{"compound": "the transition state of the gas-phase abstraction SiF4 + CH3 → SiF3 + CH3F", "system": "doublet path", "method": "ωB97X-D3(BJ)", "distance between the Si and F atoms of the bond being broken [Å]": 1.82, "order of the breaking silicon-fluorine bond from Mayer analysis": 0.55, "forming C–F bond length [Å]": 1.70, "Mayer bond order of the incipient C···F bond": 0.40}
{"compound": "wurtzite GaN", "system": "gallium-site vacancy paired with fluorine at the nitrogen position (V_Ga–F_N), charge +1, spin 1, about Cs symmetry, nucleus: Ga with 4 N at 1.87 to 1.98 Å, 4.68 Å from the atom with the most spin", "method": "PBEsol on HSE06 geometries", "remark": "the ground state is unsure; the isotropic part lacks core polarization", "⁶⁹Ga isotropic hyperfine coupling [MHz]": -18.4, "dipolar hyperfine coupling T(⁶⁹Ga) (A∥ = A_iso + 2T) [MHz]": 1.42}